DFT results

Crystal, Symmetry, Case, Method, Density of states within about 0.2 eV of the Fermi level [states/eV per atom]
Mg-Zn compound MgZn2, C2/c, -, PBEsol, 0.256
ordered Zr0.5Ti0.5N(010) slab, C2/m, thickness t = 7.8 Å, r2SCAN, 0.506
La-Pt-Ga compound La2PtGa, P21/m, "(010) face, thickness t = 13.0 Å", r2SCAN+SOC, 0.943
titanium copper oxide TiCu3O4, Cm, "(010) face, thickness t = 4.4 Å", HISS, 0.248